First-principles data

| Crystal | Space group | Functional | Result |
|---|---|---|---|
| ScZr2HgB5 | P-3m1 | r2SCAN | calculated density 7.33 g cm⁻³; decomposition energy (negative if stable) 24 meV/atom; E_coh per atom 6.10 eV/atom; D(EF) 0.31 per eV per atom |
| YPd5Te | P4/mmm | r2SCAN | atomic volume 18.3 A^3/atom |
| TaNi2Pd | Pmmn | r2SCAN | atomic volume 13.1 A^3/atom |
| LiWO2 | P-1 | HSE06 with spin-orbit coupling | difference between the direct and fundamental band gaps (HSE06+SOC) 0.04 eV; HSE06 energy gap without minus with spin-orbit interaction 0.18 eV |